Computed values

Formula	Space group	Case	Theory	Calculated minimum direct band gap [eV]
trigonal ordered Mg0.5Zn0.5Se	P3m1	(11-20) surface, film thickness 8.3 Å	PBE0@PBE	3.988
trigonal Pb2SnSeTe2	P-3m1	(11-20) surface, film thickness 8.9 Å	WC	0.895